Computed values

Calculations on titanium orthosilicate in #65 (-2.25% biaxial strain in the (010) plane) with PBE yield a lowest zone-center optical phonon frequency (negative if imaginary) of 124.0 cm^-1.
With PBEsol, we obtain for SnAlSr in #187 a Debye characteristic temperature from elastic data of 277.1 K.
With SevenNet-l3i5 (machine-learned potential), we obtain for Ru3PdGe2Si2 in #6 a V/N of 14.8 Å³ per atom.
With PBE, we obtain for PtTiS4 in #10 (remark: doubtful) a me* of 1.47 m_0.
Calculations on CoFeB in #69 with PBEsol yield a maximum distance from Fe to its first-shell neighbors of 2.656 angstrom.
With GFN1-xTB (tight binding), we obtain for GeSi2N4 in Pm (+1.6% uniaxial strain along [001], other dimensions held) a harmonic mean of the directional hole effective masses of 2.027 m_0, an energy difference ΔE with respect to the unstrained lattice of 2.556 meV atom⁻¹ and a uniaxial stress (tension positive) of 4.311 GPa.
Calculations on V3Ta3Sb2 in #25 with PET-OMat-S (machine-learned potential) yield a Hill shear modulus of 69.76 GPa and an E_Hill of 182.9 GPa.
With r2SCAN, we obtain for ordered PbGe0.5Si2.5 in #8 (-2% uniaxial strain along [010]) a density of states N(E) averaged over approximately EF ± 0.2 eV of 0.068 states/eV per atom, an energy difference ΔE with respect to the unstrained lattice of 3.602 meV atom⁻¹ and a uniaxial stress (tension positive) of -2.292 GPa.
With MACE-MPA-0 (machine-learned potential), we obtain for SnHfPb2O6 in #160 a ΔHf of -2.14 eV atom⁻¹.
With PBE, we obtain for ordered HfSi1.5Ge2.5 in #160 (remark: doubtful: the gap is so narrow that the bands may be crossed or inverted) a calculated energy gap of 0.10 eV.
With CHGNet 0.3.0 (machine-learned potential), we obtain for rock-salt strontium telluride in #225 (-1.2% biaxial strain in the (111) plane) a V/N of 37.3 Å³ per atom.
Calculations on trigonal selenium (+2% uniaxial strain along [11-20]) with MACE-MPA-0+D3(BJ) (machine-learned potential) yield an energy difference ΔE with respect to the unstrained lattice of 0.447 meV atom⁻¹ and a uniaxial stress (tension positive) of 0.251 GPa.
With PBEsol, we obtain for Ir6YCeB4 in #191 a density of states N(E) averaged over approximately EF ± 0.4 eV of 0.652 states/eV per atom, a spin polarisation of the electronic states near the Fermi level of 7.85 % and a highest spin moment of any atom of 0.109 μB.
Calculations on ordered Sn0.25Ge0.75O2 in #12 with PBE yield a me* of 0.18 m_0.
With PBEsol, we obtain for a sheet of Hf2TiSe6 (+1% uniaxial strain along a shortest lattice vector) a WF of 5.30 eV.
With PBE, we obtain for ZnNi3O4 in #223 an incompressibility of 197 GPa.